* ordered Hg$_{0.5}$Zn$_{0.5}$Se(100) surface (space group No. 33), 3.6 Å thick film: PBEsol electron affinity (EA) 4.09 eV
* BiSF (space group P63mc), (11-20) surface, 6.0 Å film: HSE06 electron affinity (EA) 3.09 eV
* Al$_{2}$InP$_{2}$As, (100) thin film, ≈8-Å-thick layer, indices in the ordered crystal's lattice basis: HSE06 electron affinity (EA) 4.00 eV
* KNa4I5 (space group Immm), (100) surface, 9.2 Å film: HSE06 electron affinity (EA) 2.04 eV
* Al$_{3}$Ga$_{2}$PAs$_{4}$(11$\bar{2}$0) surface (space group No. 160), 8.0 Å thick film: r2SCAN electron affinity (EA) 4.08 eV
* MoW$_{3}$S$_{4}$Te$_{4}$ (space group No. 8), freestanding sheet, 2 ML: HISS electron affinity (EA) 3.72 eV
* Ga2Al3As3Sb2 (space group I-4m2), (100) surface, 6.2 Å film: HSE06 electron affinity (EA) 4.71 eV
* LaMnSbO6 (space group P312), (11-20) surface, 10.2 Å film: HISS electron affinity (EA) 4.37 eV
* CsTlCu2Cl4 (space group I222), (100) surface, 11.1 Å film: PBEsol electron affinity (EA) 2.57 eV
* IrPbNaH$_{6}$(110) surface (space group No. 216), 10.4 Å thick film: HSE06 electron affinity (EA) 2.42 eV
* B-Ta$_{2}$O$_{5}$(001) surface, 13.4 Å thick film: LAK electron affinity (EA) 5.39 eV; vs experimental value: Ta2O5 (phase not stated): electron affinity 3.3 eV
* ordered Ga$_{0.8}$Al$_{0.2}$As(100) surface (space group No. 82), 9.0 Å thick film: r2SCAN electron affinity (EA) 4.04 eV
* MgCd2Te3 (space group Cmc21), (110) surface, 9.0 Å film: HSE06 electron affinity (EA) 3.35 eV
* CsBr$_{3}$(11$\bar{2}$0) surface (space group No. 166), 9.6 Å thick film: LDA electron affinity (EA) 4.75 eV
* Mo$_{4}$S$_{5}$Se$_{2}$Te (space group No. 6), freestanding sheet, 3 ML: vdW-DF-cx (remark: doubtful) electron affinity (EA) 3.79 eV
* Pd$_{2}$Te$_{2}$SeS(100) surface (space group No. 4), 6.1 Å thick film: r2SCAN electron affinity (EA) 4.51 eV
* NiSrO$_{3}$(10$\bar{1}$0) surface (space group No. 186), 13.9 Å thick film: HSE06 electron affinity (EA) 2.30 eV
* ordered Hf$_{0.6}$Zr$_{0.4}$Se$_{2}$, freestanding sheet: r2SCAN electron affinity (EA) 5.05 eV
* Sr2AsI (space group R-3m), (11-20) surface, 13.7 Å film: r2SCAN electron affinity (EA) 2.06 eV
* CsHSe(010) surface (space group No. 11), 11.1 Å thick film: N12-SX electron affinity (EA) 1.26 eV
* perovskite InBiO$_{3}$(100) surface (space group No. 33), 8.9 Å thick film: PBEsol+D3 electron affinity (EA) 3.77 eV
* ordered In$_{0.5}$Al$_{0.5}$S(100) surface (space group No. 140), 11.7 Å thick film: r2SCAN electron affinity (EA) 5.14 eV
* GdVO4 (space group I41/a), (001) surface, 8.5 Å film: HSE06 electron affinity (EA) 3.93 eV
* NiNa$_{2}$RbO$_{2}$(100) surface (space group No. 139), 4.6 Å thick film: HSE06 electron affinity (EA) 1.53 eV
* ordered Sc$_{0.5}$In$_{0.5}$N(010) surface (space group No. 26), 6.1 Å thick film: LDA electron affinity (EA) 4.31 eV
* URb$_{2}$O$_{4}$(100) surface (space group No. 139), 6.5 Å thick film: HSE06 electron affinity (EA) 1.77 eV
* AcFBrI (space group R3m), sheet, 2 layers: HSEsol (remark: doubtful) electron affinity (EA) 2.83 eV
* InZnMoF$_{6}$(11$\bar{2}$0) surface (space group No. 149), 8.2 Å thick film: r2SCAN+rVV10 electron affinity (EA) 3.38 eV
* MnK$_{2}$Cl$_{4}$Br$_{2}$(101) surface (space group No. 139), 11.3 Å thick film: HSE06 electron affinity (EA) 5.68 eV
* V$_{2}$Al$_{2}$O$_{7}$(001) surface (space group No. 15), 14.5 Å thick film: r2SCAN electron affinity (EA) 4.96 eV
* RhRaF$_{6}$(11$\bar{2}$0) surface (space group No. 166), 11.4 Å thick film: r2SCAN electron affinity (EA) 7.11 eV
* VLiF$_{6}$(100) surface (space group No. 12), 11.3 Å thick film: EV93 electron affinity (EA) 6.39 eV